Calculated properties

compound, space group, functional, result
HoRuIrSi2, P4/nmm, r2SCAN meta-GGA, density 10.49 g/cm³; energy above competing phases 37 meV/atom; states at Fermi level 0.33 per eV per atom
tetragonal TmNaF4, I4_1/amd, r2SCAN meta-GGA, density 5.95 g/cm³; energy above competing phases 17 meV/atom
trigonal SrNa2O2, P-3m1, r2SCAN meta-GGA, density 3.66 g/cm³; energy above competing phases 16 meV/atom; cohesive energy 3.91 eV/atom
tetragonal LuOCl (lutetium oxychloride), P4/nmm, r2SCAN+rVV10, density 7.93 g/cm³; energy above competing phases 49 meV/atom; cohesive energy 6.32 eV/atom
B2 YCd, Pm-3m, DFT (PBE), density 6.33 g/cm³; energy above competing phases -100 meV/atom; cohesive energy 2.83 eV/atom; states at Fermi level 1.18 per eV per atom
hexagonal CuPbI3, P6_3mc, r2SCAN+rVV10, density 6.12 g/cm³; energy above competing phases 51 meV/atom; cohesive energy 2.79 eV/atom
orthorhombic PdY3, Pnma, r2SCAN meta-GGA, density 5.48 g/cm³; energy above competing phases -12 meV/atom; cohesive energy 4.60 eV/atom; states at Fermi level 0.92 per eV per atom
ThTeF2, I-4m2, r2SCAN+D4, density 7.05 g/cm³
tetragonal Ga2Ru2LaCa, P4mm, r2SCAN meta-GGA, density 6.51 g/cm³; energy above competing phases -16 meV/atom; cohesive energy 4.56 eV/atom; states at Fermi level 0.50 per eV per atom
RbLaO2, R-3m, r2SCAN+rVV10, density 5.46 g/cm³; energy above competing phases -106 meV/atom; cohesive energy 5.56 eV/atom
orthorhombic MnBa2H7, Imm2, r2SCAN meta-GGA, density 4.23 g/cm³; energy above competing phases 19 meV/atom; cohesive energy 2.78 eV/atom
RbTh3As4, R-3m, DFT (PBE), density 7.32 g/cm³; energy above competing phases 17 meV/atom; cohesive energy 5.10 eV/atom; states at Fermi level 0.32 per eV per atom